Computed values

[r2SCAN] ZnAl4As4Se in R3m: density = 4.01 g/cm3, signed distance to the hull of all other phases (positive above) = 3 meV atom⁻¹, atomisation energy per atom = 3.65 eV per atom
[r²SCAN+rVV10] beta-zinc oxalate: bulk modulus = 63 GPa
[r2SCAN] CsCl-type LaIn in Pm-3m, (110) surface: vacuum work function = 2.97 eV
[r2SCAN] Mg5TeSe4 in I-4: atomic volume = 27.5 A^3/atom
[OFR2] Ni3Rh2 intermetallic in Immm: density = 10.66 g/cm3, N(EF) = 1.35 per eV per atom
[r2SCAN] Bi10Mo3O24 in C2, (31-1) surface: surface energy γ = 0.45 J/m^2
[r²SCAN+rVV10] Ag2MgSnS4 (silver magnesium tin sulfide) in Pc, (1 0 -1) surface: surface energy γ = 0.56 J/m^2
[r²SCANh] Ag3BiTe4 (silver bismuth telluride) in C2/m: computed E_gap = 0.00 eV
[r2SCAN] ScRhZn intermetallic in I4mm: atomic volume = 15.9 A^3/atom
[r2SCAN] La3FeBr3 (lanthanum iron bromide) in P21/m, (0 0 1) surface (remark: on (001), next to Fe and La): H2 dissociation barrier relative to the adsorbed molecule at the r2SCAN level = 0.63 eV, r2SCAN activation energy for H2 dissociation from the gas phase = 0.564 eV, dissociative chemisorption energy of H2 with fragments on neighbouring sites at the r²SCAN level = -1.35 eV, transition-state energy ETS for dissociative adsorption of H2 (r²SCAN) = 0.56 eV
[r2SCAN] TiRhAs (titanium rhodium arsenide) in Pnma: density = 8.36 g/cm3, signed distance to the hull of all other phases (positive above) = 53 meV atom⁻¹, atomisation energy per atom = 5.29 eV per atom, N(EF) = 0.14 per eV per atom
[r2SCAN] Zr3N in P63/mmc, (10-11) surface: surface energy γ = 1.86 J/m^2